Simulation summary

According to r2SCAN+rVV10, Cs3HgCl5 (space group Pnma) has a calculated direct gap Eg,dir with spin-orbit coupling included of 3.31 eV.
According to r2SCAN, Li2HfS3 (space group C2/m) has a calculated direct gap Eg,dir with spin-orbit coupling included of 2.13 eV.
According to r2SCAN+rVV10, SnCl2·2H2O (space group P2_1/c) has a calculated direct gap Eg,dir with spin-orbit coupling included of 4.23 eV.
According to r2SCAN, Pt3V2Se8 (space group Pbam) has a calculated direct gap Eg,dir with spin-orbit coupling included of 0.56 eV.
At the r2SCAN+rVV10 level, La3SbSe6 (space group Cmc2_1) shows a calculated direct gap Eg,dir with spin-orbit coupling included of 1.40 eV.
According to r2SCAN, half-Heusler TaCoSn has a calculated direct gap Eg,dir with spin-orbit coupling included of 1.55 eV.
At the r2SCAN+rVV10 level, Ag2Ga12Te19 (space group P1) shows a calculated direct gap Eg,dir with spin-orbit coupling included of 0.95 eV.
At the r2SCAN+rVV10 level, Rb3PaS4 (space group Cmmm) shows a calculated direct gap Eg,dir with spin-orbit coupling included of 1.64 eV.
At the r2SCAN+rVV10 level, SnH3SBr3 (space group Pmc2_1) shows a calculated direct gap Eg,dir with spin-orbit coupling included of 0.94 eV.
At the r2SCAN+rVV10 level, Ga2SbTe4Cl7 (space group P2_1/c) shows a calculated direct gap Eg,dir with spin-orbit coupling included of 1.33 eV.
According to r2SCAN, Ag5PaS5 (space group C2/m) has a calculated direct gap Eg,dir with spin-orbit coupling included of 0.67 eV.
According to r2SCAN+rVV10, HgIn2I8 (space group C2/m) has a calculated direct gap Eg,dir with spin-orbit coupling included of 1.43 eV.
At the r2SCAN level, CsRb2HgF5 (space group I4/mcm) shows a calculated direct gap Eg,dir with spin-orbit coupling included of 2.46 eV.
At the r2SCAN+rVV10 level, thorium tritelluride (space group P2_1/m) shows a calculated direct gap Eg,dir with spin-orbit coupling included of 0.63 eV.
According to r2SCAN+rVV10, tin selenide (space group I4/m) has a calculated direct gap Eg,dir with spin-orbit coupling included of 1.33 eV. When SnSe (Pnma) is measured, the smallest direct gap is 1.3 eV (bulk).
At the r2SCAN+rVV10 level, KAuPTe3 (space group C2/m) shows a calculated direct gap Eg,dir with spin-orbit coupling included of 0.67 eV.
According to r2SCAN+rVV10, CsTl2SF (space group P2_1/m) has a calculated direct gap Eg,dir with spin-orbit coupling included of 1.50 eV.
At the r2SCAN+rVV10 level, Ag2HgBr3Cl (space group Cm) shows a calculated direct gap Eg,dir with spin-orbit coupling included of 1.10 eV.
According to r2SCAN+rVV10, Pa2O2Se2S (space group R-3m) has a calculated direct gap Eg,dir with spin-orbit coupling included of 0.53 eV.
At the r2SCAN level, Ca2CeHfAs4 (space group P2/m) shows a calculated direct gap Eg,dir with spin-orbit coupling included of 0.31 eV.
At the r2SCAN level, CaSnO3 (space group I4/mcm) shows a calculated direct gap Eg,dir with spin-orbit coupling included of 3.11 eV.
According to r2SCAN, RbCrUO6(NO3) (space group P2_1/c) has a calculated direct gap Eg,dir with spin-orbit coupling included of 2.24 eV.
According to r2SCAN+rVV10, Tl2SnCl4F2 (space group C2/m) has a calculated direct gap Eg,dir with spin-orbit coupling included of 3.80 eV.
According to r2SCAN, BaLaCdTaO6 (space group Cm) has a calculated direct gap Eg,dir with spin-orbit coupling included of 4.18 eV.
According to r2SCAN+rVV10, LiSrAcS3 (space group P21/m) has a calculated direct gap Eg,dir with spin-orbit coupling included of 2.27 eV.
At the r2SCAN+rVV10 level, CaYAgTe3 (space group C2/m) shows a calculated direct gap Eg,dir with spin-orbit coupling included of 0.68 eV.
At the r2SCAN+rVV10 level, BiInS (space group Pnma) shows a calculated direct gap Eg,dir with spin-orbit coupling included of 0.61 eV.
At the r2SCAN level, NaLiThF6 (space group P42nm) shows a calculated direct gap Eg,dir with spin-orbit coupling included of 7.30 eV.
According to r2SCAN+rVV10, (NH4)2PtBr6 (space group Fm-3m) has a calculated direct gap Eg,dir with spin-orbit coupling included of 1.23 eV.
At the r2SCAN level, Ra2HIO6 (space group Cm) shows a calculated direct gap Eg,dir with spin-orbit coupling included of 2.94 eV.
At the r2SCAN+rVV10 level, Cs3Rb3BaI8 (space group R-3m) shows a calculated direct gap Eg,dir with spin-orbit coupling included of 4.23 eV.
According to r2SCAN, K2ReN3 (space group Cmcm) has a calculated direct gap Eg,dir with spin-orbit coupling included of 0.86 eV.